Computed values

SiOCH, modeled as methylated amorphous SiO2 with 2.8 Si-CH3 and 1.4 OH per nm², reaction O-H* + Mn(EtCp)2 → O-Mn(EtCp)* + EtCpH (Mn(EtCp)2 = bis(ethylcyclopentadienyl)manganese), cell footprint 1.45 nm² by ωB97M-V//r2SCAN+rVV10 (remark: not checked against measurements; one patch of a glass that a learned potential made; the gas's spin state is unsure; the slab may have a lower form) → E(adsorbed products) − E(separated reactants) -1.38 eV, overall reaction energy, separated reactants to separated products -0.38 eV, overall reaction energy, separated reactants to separated products (annealed surface) -0.57 eV
amorphous HfO2 with 6.7 OH per nm², reaction O-[C8H11O2Si]* + HfCp(NMe2)3 → O-Hf(C5H5)(NMe2)2* + [C8H11O2Si]NMe2* (HfCp(NMe2)3 = (cyclopentadienyl)tris(dimethylamido)hafnium) at a full inhibitor layer of trimethoxy(phenyl)silane (bound by SiPh(OMe)3 + H* → SiC8H11O2* + CH4O; 2.5 per nm²), less one molecule per cell,, 1.19 nm² cell, gas at 10 Pa by transition-state theory on rev-vdW-DF2//r2SCAN+rVV10 (remark: not checked against measurements; an unconfirmed saddle; one patch of a glass that a learned potential made; other bonds change too; the reference layer relaxed to a lower form; with estimated vibrations) → log k (base 10, k in s⁻¹) for the surface reaction from the adsorbed state at 250 °C -10.1
clean TiN (100) facet, reaction LaCp3 → C15H14La* + H* (by C-H scission, with the H going to the surface's N; LaCp3 = tris(cyclopentadienyl)lanthanum), cell footprint 1.16 nm² by r2SCAN+rVV10 (remark: not checked against measurements) → E(adsorbed products) − E(separated reactants) -0.58 eV
bare W(110), SiH3(NSi2H6) adsorbed on a full inhibitor layer of aniline (bound by aniline → C6H6N* + ½ H2; 2.7 per nm²), less one molecule per cell,, 1.48 nm² cell by rev-vdW-DF2//r2SCAN+rVV10 (remark: not checked against measurements) → energy of molecular adsorption, with negative values meaning bound -3.28 eV
β-Si3N4(0001) with 6.0 OH and 6.0 NH per nm², carrying the product of O-H* + Ru(PhEt)(Et-chd) → O-Ru(PhEt)(Et-chd·H)*, reaction Ru(PhEt)(Et-chd·H)* + H2 → RuH(PhEt)* + Et-chd·H2, cell footprint 1.50 nm² by r2SCAN+rVV10 (remark: not checked against measurements; a lower path may exist; the slab has a lower form) → surface reaction barrier starting from the adsorbed state 0.74 eV, TS energy relative to separated reactants 0.66 eV
silicon (100) surface, 2×1 dimer reconstruction, with one hydrogen atom on each dimer atom, reaction Si-H* + Hf(OiPr)4 → Si-Hf(OiPr)3* + iPrOH (Hf(OiPr)4 = tetraisopropoxohafnium), cell footprint 2.36 nm² by ωB97M-V//r2SCAN+rVV10 (remark: not checked against measurements) → E(adsorbed products) − E(separated reactants) -0.13 eV, overall reaction energy, separated reactants to separated products 0.49 eV, product desorption energy 0.62 eV
clean Ru(0001) surface, reaction HfCl4 → HfCl3* + Cl* at a full inhibitor layer of CF3C2H4SH (bound by CF3C2H4SH → C3H4SF3* + ½ H2; 5.7 per nm²), less one molecule per cell,, cell footprint 1.57 nm² by r2SCAN+rVV10 (remark: not checked against measurements; the inhibitors move aside, over an unknown barrier; the reference layer relaxed to a lower form; the top may be a constrained point on the way into the layer) → TS energy relative to separated reactants 0.40 eV, shift of the transition-state energy by the inhibitor, inhibited less uninhibited surface, each at its best site 3.21 eV
clean Cu(111) surface, reaction [C6H6N]* + Ru(dmpd)2 → dmpd* + [C6H6N]Ru(dmpd) (Ru(dmpd)2 = bis(2,4-dimethylpentadienyl)ruthenium) at a full inhibitor layer of aniline (bound by aniline → C6H6N* + ½ H2; 5.4 per nm²), cell footprint 1.48 nm² by r2SCAN+rVV10 (remark: not checked against measurements; a surface atom is drawn up, over an unknown barrier; an inhibitor lifts off the surface, over an unknown barrier; from a constrained structure, not a true saddle) → TS energy relative to separated reactants 3.28 eV, surface reaction barrier starting from the adsorbed state 3.79 eV
hydroxylated monoclinic ZrO2(-111) with 4.5 bridging OH nm⁻², reaction O-[C3H9Si]* + HfCl4 → O-HfCl3* + [C3H9Si]Cl at a full inhibitor layer of (dimethylamino)trimethylsilane (bound by SiMe3(NMe2) + H* → SiC3H9* + C2H7N; 3.0 per nm²), at a gas pressure of 10 Pa, in a 1.33 nm² simulation cell by transition-state theory on optB88-vdW//r2SCAN+rVV10 (remark: not checked against measurements; from a constrained structure, not a true saddle; the top may be a constrained point on the way into the layer; with estimated vibrations) → log10 of the net rate per site in s⁻¹ at 150 °C, ignoring competing reactions -8.8, log10 of the net rate per site in s⁻¹ at 250 °C, ignoring competing reactions -7.5, log10 of the net rate per site in s⁻¹ at 350 °C, ignoring competing reactions -6.6
amorphous Al2O3 with 7.2×10¹⁴ OH/cm², reaction MoCl5 → MoCl4* + Cl* at a full inhibitor layer of octylphosphonic acid (bound by OctPO3H2 → OctPO3H2*; 4.5 per nm²), less one molecule per cell,, cell footprint 1.11 nm² by optB88-vdW//r2SCAN+rVV10 (remark: not checked against measurements; an unconfirmed saddle; one patch of a glass that a learned potential made; the reference layer relaxed to a lower form; the slab has a lower form) → TS energy relative to separated reactants 0.68 eV, surface reaction barrier starting from the adsorbed state 1.95 eV, shift of the transition-state energy by the inhibitor, inhibited less uninhibited surface, each at its best site 2.26 eV
bare Pt(111), reaction C5H7O2* + H2 → Hacac + H* at a full inhibitor layer of acetylacetone (enol) (bound by Hacac → C5H7O2* + ½ H2; 2.4 per nm²), 1.67 nm² cell, gas at 10 Pa by transition-state theory on r2SCAN+rVV10 (remark: this method missed its lab check on layers' densities and losses) → Arrhenius activation energy for product desorption into the gas phase at 250 °C 1.08 eV, log10 of the prefactor of desorption of the gaseous product in s⁻¹ at 250 °C 18.2, log10 of the desorption rate constant of the gaseous product in s⁻¹ at 250 °C 7.8